Relaxed structures from a DFT study of C on O's site next to Si on Hf's site in HfZrO4 (Pc); polar orthorhombic phase, Hf and Zr in alternate (001) planes, at a 4-fold site of O

They can include metastable forms, forms that only their symmetry keeps from distorting, and reference structures, such as a clean host or a free molecule. Many lattices were held, and may come from another functional. Learned potentials proposed many of the starting structures, and made any amorphous part.

A supercell with the defect (1 C, 15 Hf, 63 O, 1 Si and 16 Zr atoms, charge -2), relaxed in r2SCAN:
96
Lattice="10.5309 0 -0.0159 -0.0154 5.0511 10.1562 5.2654 -10.1022 -0.008" pbc="T T T"
Hf 5.431 -8.913 0.041
Hf 10.724 -8.921 0.009
Hf 8.061 -6.214 -0.012
Hf 10.719 -3.879 -0.008
Hf 2.834 -1.196 0.039
Hf 8.058 -1.19 0.026
O 11.964 -5.279 1.22
O 6.683 -5.22 1.23
O 9.321 -4.861 1.24
O 4.054 -4.844 1.255
O 1.446 -0.185 1.261
O 6.715 -0.183 1.286
O 9.353 0.137 1.301
O 4.08 0.183 1.272
O 13.88 -7.305 1.657
O 11.211 -2.851 1.709
O 5.961 -7.961 1.821
O 11.234 -7.956 1.829
O 8.568 -7.219 1.798
O 5.958 -2.865 1.759
O 3.332 -2.173 1.831
O 8.594 -2.212 1.778
Zr 5.041 -6.192 2.539
Zr 10.371 -6.223 2.512
Zr 7.718 -3.888 2.539
Zr 2.466 1.189 2.536
Zr 7.793 1.175 2.535
Zr 5.094 -1.198 2.558
Zr 10.383 -1.248 2.552
Zr 13.044 -3.983 2.672
O 11.495 -5.027 3.658
O 6.477 -5.277 3.798
O 9.013 -4.898 3.815
O 1.231 -0.225 3.822
O 6.466 -0.111 3.84
O 9.069 0.082 3.831
O 3.851 0.186 3.826
C 14.222 -5.191 4.023
O 15.038 -7.563 4.175
O 12.516 -7.747 4.333
O 7.108 -2.845 4.296
O 4.518 -2.234 4.339
O 9.813 -7.235 4.356
O 12.39 -2.802 4.378
O 9.761 -2.237 4.352
O 1.915 2.156 4.379
Si 13.736 -6.726 4.865
Hf 8.04 -6.235 5.059
Hf 5.337 -3.982 5.067
Hf 10.694 -3.9 5.1
Hf 2.83 -1.194 5.083
Hf 8.033 -1.233 5.083
Hf 10.758 1.05 5.095
Hf 5.448 1.224 5.095
O 6.666 -5.254 6.327
O 9.252 -4.84 6.333
O 11.996 -0.195 6.346
O 6.743 -0.125 6.337
O 4.102 0.215 6.33
O 11.859 -5.194 6.372
O 9.35 0.17 6.354
O 8.639 2.926 6.507
O 4.185 -4.661 6.632
O 6.027 -2.801 6.837
O 11.229 -2.837 6.893
O 8.598 -2.175 6.9
O 3.32 -2.13 6.903
O 0.697 2.185 6.853
O 5.983 2.187 6.901
O 3.346 2.887 6.876
Zr 10.39 -6.176 7.575
Zr 15.632 -6.193 7.617
Zr 7.707 -3.868 7.61
Zr 12.996 -3.911 7.574
Zr 5.115 -1.192 7.599
Zr 10.376 -1.199 7.64
Zr 2.479 1.217 7.614
Zr 7.765 1.229 7.586
O 6.455 -5.21 8.897
O 11.742 -5.244 8.923
O 9.113 -4.853 8.898
O 6.493 -0.164 8.863
O 11.746 -0.16 8.874
O 3.848 0.207 8.89
O 9.089 0.178 8.883
O 14.333 -4.895 8.986
O 9.719 2.782 9.298
O 7.161 -2.852 9.44
O 12.411 -2.842 9.408
O 4.552 -2.19 9.4
O 1.878 2.231 9.398
O 7.156 2.211 9.374
O 4.533 2.862 9.435
O 9.801 -2.181 9.467
Hf 13.323 -1.173 10.111
Hf 5.421 1.179 10.127

A supercell with the defect (1 C, 15 Hf, 63 O, 1 Si and 16 Zr atoms, charge -2), relaxed in HSE06:
96
Lattice="10.5309 0 -0.0159 -0.0154 5.0511 10.1562 5.2654 -10.1022 -0.008" pbc="T T T"
Hf 5.431 -8.909 0.048
Hf 10.724 -8.914 0.021
Hf 8.06 -6.219 -0.005
Hf 10.716 -3.869 0
Hf 8.055 -1.194 0.032
Hf 2.837 -1.203 0.051
O 11.974 -5.265 1.227
O 6.695 -5.208 1.235
O 9.331 -4.872 1.242
O 4.066 -4.855 1.262
O 1.459 -0.172 1.264
O 6.729 -0.172 1.293
O 9.363 0.13 1.307
O 4.093 0.171 1.277
O 13.89 -7.314 1.654
O 5.969 -2.849 1.747
O 11.217 -2.831 1.696
O 5.974 -7.946 1.807
O 11.246 -7.938 1.818
O 8.581 -7.236 1.783
O 3.343 -2.187 1.821
O 8.603 -2.225 1.765
Zr 5.042 -6.191 2.546
Zr 10.366 -6.221 2.521
Zr 7.714 -3.885 2.547
Zr 2.462 1.191 2.543
Zr 7.792 1.175 2.542
Zr 5.09 -1.201 2.568
Zr 10.376 -1.249 2.562
Zr 13.04 -3.985 2.68
O 11.481 -5.011 3.656
O 6.464 -5.261 3.8
O 8.997 -4.918 3.808
O 1.211 -0.213 3.825
O 6.447 -0.097 3.839
O 9.051 0.067 3.829
O 3.831 0.169 3.825
C 14.219 -5.198 4.022
O 15.04 -7.574 4.163
O 12.521 -7.747 4.323
O 9.811 -7.247 4.342
O 7.102 -2.833 4.281
O 9.753 -2.251 4.337
O 4.51 -2.243 4.328
O 12.386 -2.794 4.362
O 1.911 2.167 4.363
Si 13.743 -6.737 4.86
Hf 8.039 -6.238 5.066
Hf 5.329 -3.981 5.074
Hf 10.699 -3.894 5.112
Hf 2.827 -1.2 5.092
Hf 8.034 -1.24 5.09
Hf 10.764 1.059 5.111
Hf 5.446 1.226 5.108
O 6.673 -5.244 6.33
O 9.258 -4.849 6.335
O 6.757 -0.117 6.339
O 4.117 0.201 6.336
O 11.853 -5.176 6.394
O 12.014 -0.173 6.351
O 9.366 0.161 6.36
O 8.649 2.912 6.497
O 4.186 -4.671 6.639
O 6.035 -2.79 6.832
O 0.712 2.202 6.846
O 11.247 -2.81 6.878
O 8.61 -2.19 6.887
O 3.332 -2.144 6.892
O 5.993 2.198 6.893
O 3.36 2.872 6.862
Zr 10.388 -6.176 7.584
Zr 15.631 -6.189 7.622
Zr 7.705 -3.867 7.616
Zr 12.994 -3.91 7.583
Zr 5.111 -1.2 7.61
Zr 2.48 1.224 7.627
Zr 7.759 1.228 7.593
Zr 10.373 -1.198 7.651
O 6.439 -5.197 8.895
O 11.726 -5.232 8.931
O 9.097 -4.867 8.898
O 6.477 -0.152 8.863
O 11.73 -0.146 8.876
O 3.832 0.194 8.894
O 9.071 0.165 8.882
O 14.318 -4.908 8.987
O 9.713 2.774 9.282
O 7.154 -2.841 9.424
O 12.404 -2.831 9.396
O 4.543 -2.201 9.391
O 1.873 2.241 9.388
O 7.149 2.221 9.36
O 4.525 2.85 9.42
O 9.794 -2.191 9.451
Hf 13.32 -1.179 10.123
Hf 5.42 1.184 10.135

A supercell with the defect (1 C, 15 Hf, 63 O, 1 Si and 16 Zr atoms, charge -2), relaxed in PBEsol:
96
Lattice="10.5309 0 -0.0159 -0.0154 5.0511 10.1562 5.2654 -10.1022 -0.008" pbc="T T T"
Hf 5.433 -8.911 0.04
Hf 10.724 -8.92 0.007
Hf 8.063 -6.214 -0.013
Hf 10.72 -3.879 -0.011
Hf 2.835 -1.194 0.036
Hf 8.059 -1.19 0.024
O 11.963 -5.277 1.225
O 6.68 -5.22 1.237
O 9.319 -4.86 1.246
O 4.05 -4.839 1.261
O 1.442 -0.184 1.267
O 6.711 -0.183 1.291
O 9.349 0.14 1.305
O 4.077 0.185 1.278
O 13.88 -7.302 1.661
O 11.213 -2.85 1.711
O 5.962 -7.957 1.823
O 11.237 -7.952 1.826
O 8.571 -7.221 1.796
O 5.961 -2.862 1.759
O 3.333 -2.173 1.828
O 8.595 -2.212 1.779
Zr 5.036 -6.187 2.536
Zr 10.369 -6.221 2.51
Zr 7.714 -3.89 2.537
Zr 10.378 -1.244 2.548
Zr 2.464 1.188 2.535
Zr 7.788 1.174 2.533
Zr 5.09 -1.196 2.555
Zr 13.039 -3.98 2.662
O 11.502 -5.032 3.659
O 6.478 -5.278 3.8
O 9.017 -4.894 3.817
O 1.232 -0.229 3.823
O 6.468 -0.116 3.842
O 9.071 0.087 3.831
O 3.852 0.186 3.829
C 14.223 -5.181 4.02
O 15.045 -7.555 4.171
O 12.513 -7.761 4.333
O 7.11 -2.852 4.295
O 4.521 -2.23 4.335
O 9.764 -2.231 4.347
O 9.814 -7.232 4.35
O 12.392 -2.808 4.374
O 1.918 2.15 4.377
Si 13.73 -6.718 4.871
Hf 8.042 -6.237 5.058
Hf 5.339 -3.983 5.063
Hf 10.694 -3.9 5.096
Hf 2.831 -1.197 5.082
Hf 8.034 -1.233 5.08
Hf 10.757 1.049 5.093
Hf 5.447 1.221 5.094
O 6.666 -5.255 6.333
O 9.251 -4.842 6.338
O 6.737 -0.131 6.344
O 4.098 0.213 6.337
O 11.859 -5.197 6.375
O 11.993 -0.197 6.352
O 9.346 0.168 6.358
O 8.641 2.915 6.522
O 4.18 -4.669 6.629
O 6.023 -2.806 6.842
O 11.235 -2.835 6.89
O 8.601 -2.179 6.896
O 3.324 -2.136 6.904
O 0.701 2.186 6.853
O 5.984 2.187 6.9
O 3.35 2.883 6.874
Zr 10.385 -6.175 7.575
Zr 15.632 -6.192 7.616
Zr 7.702 -3.87 7.607
Zr 12.992 -3.916 7.573
Zr 5.11 -1.191 7.599
Zr 10.373 -1.197 7.635
Zr 2.475 1.214 7.611
Zr 7.759 1.223 7.585
O 6.458 -5.212 8.901
O 11.743 -5.245 8.924
O 9.113 -4.851 8.9
O 6.493 -0.166 8.866
O 11.746 -0.163 8.875
O 3.847 0.209 8.893
O 9.091 0.181 8.886
O 14.336 -4.892 8.985
O 9.726 2.791 9.303
O 7.164 -2.855 9.437
O 12.413 -2.846 9.404
O 4.554 -2.184 9.402
O 1.882 2.226 9.395
O 7.16 2.206 9.371
O 4.536 2.867 9.431
O 9.803 -2.177 9.461
Hf 13.324 -1.173 10.109
Hf 5.423 1.179 10.125

A supercell with the defect (1 C, 15 Hf, 63 O, 1 Si and 16 Zr atoms, charge -2), relaxed in RPBE:
96
Lattice="10.5309 0 -0.0159 -0.0154 5.0511 10.1562 5.2654 -10.1022 -0.008" pbc="T T T"
Hf 5.434 -8.913 0.033
Hf 10.725 -8.924 -0.005
Hf 10.724 -3.885 -0.017
Hf 2.834 -1.192 0.026
Hf 8.064 -1.188 0.017
O 11.951 -5.294 1.217
O 6.666 -5.233 1.231
O 9.306 -4.847 1.241
O 4.037 -4.827 1.256
O 1.427 -0.199 1.261
O 6.696 -0.196 1.28
O 9.337 0.147 1.296
O 4.06 0.2 1.268
O 13.87 -7.295 1.674
O 11.205 -2.866 1.731
O 5.946 -7.972 1.846
O 11.221 -7.969 1.846
O 8.553 -7.204 1.822
O 5.948 -2.877 1.781
O 3.321 -2.161 1.848
O 8.583 -2.2 1.8
Zr 5.029 -6.186 2.537
Zr 10.371 -6.221 2.503
Zr 7.714 -3.894 2.529
Zr 5.088 -1.192 2.543
Zr 10.384 -1.243 2.539
Zr 2.462 1.187 2.527
Zr 7.785 1.174 2.525
Zr 13.045 -3.987 2.657
O 11.521 -5.061 3.661
O 6.487 -5.298 3.792
O 9.03 -4.877 3.811
O 1.247 -0.244 3.812
O 6.484 -0.129 3.832
O 9.086 0.11 3.824
O 3.869 0.204 3.818
C 14.222 -5.172 4.013
O 15.058 -7.52 4.211
O 12.519 -7.751 4.342
O 7.127 -2.871 4.314
O 9.826 -7.214 4.371
O 12.409 -2.827 4.398
O 4.54 -2.214 4.35
O 9.786 -2.211 4.368
O 1.933 2.13 4.398
Si 13.721 -6.695 4.883
Hf 8.044 -6.237 5.051
Hf 5.337 -3.987 5.051
Hf 10.697 -3.909 5.084
Hf 2.834 -1.193 5.074
Hf 8.037 -1.232 5.072
Hf 10.753 1.043 5.081
Hf 5.45 1.222 5.081
O 6.657 -5.268 6.327
O 11.876 -5.228 6.341
O 9.247 -4.834 6.331
O 11.975 -0.22 6.345
O 6.724 -0.141 6.335
O 4.082 0.227 6.326
O 9.331 0.178 6.351
O 8.621 2.934 6.54
O 4.17 -4.671 6.609
O 11.213 -2.868 6.919
O 6.014 -2.818 6.861
O 8.586 -2.166 6.918
O 3.31 -2.126 6.923
O 0.683 2.169 6.872
O 5.971 2.172 6.917
O 3.335 2.897 6.898
Zr 10.392 -6.176 7.562
Zr 15.632 -6.195 7.608
Zr 7.706 -3.875 7.601
Zr 12.993 -3.923 7.558
Zr 5.111 -1.188 7.588
Zr 10.372 -1.201 7.628
Zr 2.472 1.21 7.599
Zr 7.762 1.222 7.576
O 11.758 -5.261 8.903
O 6.472 -5.231 8.893
O 9.129 -4.837 8.888
O 6.506 -0.182 8.856
O 11.758 -0.179 8.865
O 3.859 0.224 8.882
O 9.104 0.194 8.876
O 14.348 -4.878 8.972
O 9.742 2.806 9.321
O 12.431 -2.866 9.419
O 4.573 -2.166 9.417
O 1.898 2.207 9.41
O 7.177 2.19 9.385
O 7.183 -2.877 9.459
O 9.82 -2.159 9.484
O 4.556 2.886 9.451
Hf 8.045 -1.161 10.138
Hf 13.325 -1.174 10.099
Hf 5.423 1.177 10.119
